DFT results

Within r²SCAN+SOC, a neutral Mg-on-Cu antisite (Mg_Cu) in Cu2MgSr [P6_3/mmc, No. 194] (32-atom supercell) is found to have a density of electronic states g(E) within roughly 0.4 eV on either side of the Fermi level of 0.462 states/eV per atom.
Within HSE06, CuPd3Y4 [Pmm2, No. 25] is found to have a density of electronic states g(E) within roughly 0.4 eV on either side of the Fermi level of 0.541 states/eV per atom.
Sr2Pt2GaAl [C2/c] was studied in GGA-PBEsol, where its density of electronic states g(E) within roughly 0.4 eV on either side of the Fermi level equals 0.579 states/eV per atom.
Within r²SCAN+SOC, Sb incorporated on the Te sublattice (Sb_Te) in Hf3S5Te [P3m1, No. 156] (1/4 substitution) is found to have a density of electronic states g(E) within roughly 0.4 eV on either side of the Fermi level of 0.183 states/eV per atom.